DFT results

With r2SCAN+rVV10, we obtain for LuYBr6 (Amm2) a crystallographic density D_x of 5.52 g cm⁻³, a ΔE vs. competing phases of 30 meV atom⁻¹ and an E_coh per atom of 4.29 eV per atom.
Calculations on YFeB4 (Cmmm) (no spin) with r2SCAN yield a crystallographic density D_x of 5.53 g cm⁻³, an E_coh per atom of 6.16 eV per atom and a Fermi-level density of states of 0.218 per eV per atom.
With r2SCAN, we obtain for LiAl(SO4)2 (P3) a crystallographic density D_x of 1.94 g cm⁻³, a ΔE vs. competing phases of 133 meV atom⁻¹ and an E_coh per atom of 4.71 eV per atom.
Calculations on RhOsO4 (Cmmm) with r2SCAN yield a crystallographic density D_x of 9.37 g cm⁻³, an E_coh per atom of 5.27 eV per atom and a Fermi-level density of states of 0.115 per eV per atom.
With r2SCAN, we obtain for Pt5GaP (P4/mmm) a crystallographic density D_x of 16.94 g cm⁻³, a ΔE vs. competing phases of -15 meV atom⁻¹, an E_coh per atom of 5.44 eV per atom and a Fermi-level density of states of 0.14 per eV per atom.
With r2SCAN+rVV10, we obtain for BaV2Sb2 (I4/mmm) (no spin) a crystallographic density D_x of 6.48 g cm⁻³, an E_coh per atom of 3.98 eV per atom and a Fermi-level density of states of 0.82 per eV per atom.
With r2SCAN+rVV10, we obtain for thorium diphosphate (P2_1/m) a crystallographic density D_x of 4.01 g cm⁻³, a ΔE vs. competing phases of 30 meV atom⁻¹ and an E_coh per atom of 6.32 eV per atom. In experiments on ThP2O7 (α, cubic, Pa-3), the density is 4.06 g/cm³ (powder).
With r2SCAN, we obtain for KCr5S8 (C2/m) a crystallographic density D_x of 3.55 g cm⁻³, a ΔE vs. competing phases of -14 meV atom⁻¹ and an E_coh per atom of 4.14 eV per atom.
Calculations on D022 vanadium trialuminide with PBE yield a crystallographic density D_x of 3.71 g cm⁻³, a ΔE vs. competing phases of -94 meV atom⁻¹, an E_coh per atom of 4.21 eV per atom and a Fermi-level density of states of 0.22 per eV per atom.
With r2SCAN+rVV10, we obtain for Na3WO3F3 (R3) a crystallographic density D_x of 4.59 g cm⁻³, a ΔE vs. competing phases of -17 meV atom⁻¹ and an E_coh per atom of 5.04 eV per atom.
With r2SCAN, we obtain for Ba3Fe8Ge2As6 (Amm2) a crystallographic density D_x of 5.65 g cm⁻³, a ΔE vs. competing phases of 99 meV atom⁻¹ and an E_coh per atom of 4.05 eV per atom.
Calculations on Mg2V2O5 (C2/m) with r2SCAN+rVV10 yield a crystallographic density D_x of 4.33 g cm⁻³, a ΔE vs. competing phases of 92 meV atom⁻¹ and an E_coh per atom of 5.85 eV per atom.
With r2SCAN+rVV10, we obtain for K3P (Fm-3m) a crystallographic density D_x of 2.05 g cm⁻³, a ΔE vs. competing phases of 25 meV atom⁻¹ and an E_coh per atom of 1.91 eV per atom.
Calculations on KCuC2 (P42/mmc) with r2SCAN yield a crystallographic density D_x of 2.34 g cm⁻³, a ΔE vs. competing phases of 261 meV atom⁻¹ and an E_coh per atom of 4.76 eV per atom.
Calculations on MnCoP2 (Pmn2_1) with r2SCAN yield a crystallographic density D_x of 6.44 g cm⁻³, a ΔE vs. competing phases of 70 meV atom⁻¹, an E_coh per atom of 4.20 eV per atom and a Fermi-level density of states of 0.19 per eV per atom.
Calculations on LaOsIrSi (Cmcm) with r2SCAN yield a crystallographic density D_x of 11.92 g cm⁻³, an E_coh per atom of 6.73 eV per atom and a Fermi-level density of states of 0.47 per eV per atom.